Compound, Symmetry, System, experiment, Theory, Remark, Result
4M-YSeF, -, "Se vacancy, Wyck. 2e, frac. coords [0.16, 0.25, 0.99]", -, r2SCAN with HSE06 band edges, further charges may be stable, transition level above valence band (+2/+1) 2.21 eV; transition level below conduction band (+2/+1) 0.84 eV
ZrAuGa, P-6m2, "(10-11) surface, ending in Ga over Zr", -, r2SCAN, -, work function 4.11 eV
tetragonal BaSr2AlO4F, "I4/mcm, no. 140", -, -, r2SCAN, -, calculated least direct gap 5.18 eV
HoAsO4, I41/amd, interstitial H, -, DD-RSH-CAM, 4f levels left out, transition level above valence band (+1/-1) 5.65 eV; transition level below conduction band (+1/-1) 2.47 eV
orthorhombic Ca3SiO, "Imma, no. 74", H interstitial, -, DD-RSH-CAM, -, transition level above valence band (+1/0) 0.50 eV; transition level below conduction band (+1/0) 0.00 eV
AlB2-type TaB2, P6/mmm, "(10-10) surface, ending in half a plane of Ta over B", TaB2 (P6/mmm): work function 4.09 eV (298 K), r2SCAN, -, work function 3.89 eV
(0001)-oriented trigonal Ba6PtRu2O12Cl2 surface, "P-3m1, no. 164", "outermost layer Cl, subsurface Ba", -, r2SCAN, -, moment within spheres of topmost atoms (Ru) 1.42 μB
tetragonal Hf2Pd2AlSb, "I-42d, no. 122", "Ge atom occupying a Sb lattice site, in the growth limit that most favours this defect", -, r2SCAN with HSE06 band edges, -, formation energy with Fermi level at valence band top (charge 0) 1.15 eV; formation energy with Fermi level at valence band top (charge -1) 1.19 eV
pyrochlore Y2Ge2O7, "Fd-3m, no. 227", "O vacancy, 48f (0.42, 0.12, 0.12), growth conditions giving the lowest defect formation energy", -, r2SCAN with HSE06 band edges, further charges may be stable, formation energy with Fermi level at valence band top (charge +2) -4.47 eV; formation energy with Fermi level at valence band top (charge +1) -0.99 eV; formation energy with Fermi level at valence band top (charge 0) 2.37 eV; formation energy with Fermi level at valence band top (charge -1) 7.39 eV; formation energy with Fermi level at valence band top (charge -2) 12.54 eV
(010)-oriented monoclinic Na6ZnSn2 surface, "C2/m, no. 12", "outermost layer Na6ZnSn2, subsurface Na6ZnSn2", -, r2SCAN, -, outer atoms move out from slab middle (Zn) -0.42 Å; outer atoms move out from slab middle (Sn) -0.21 Å
(10-11)-oriented rhombohedral NiPt2Ag surface, "R-3m, no. 166", "outermost layer half a layer of Ag, subsurface Pt", -, r2SCAN, -, surface energy 1.66 J/m2
wolframite-type InNbO4, -, interstitial In, -, HSE06, -, transition level above valence band (+3/+2) 3.70 eV; transition level below conduction band (+3/+2) 1.17 eV; transition level above valence band (+2/+1) 3.96 eV; transition level below conduction band (+2/+1) 0.92 eV